| compound | symmetry | functional | mean distance from the Hg site to its 12 nearest neighbours [Å] |
|---|---|---|---|
| Hg5Al2 | C2/c | r2SCAN | 3.318 |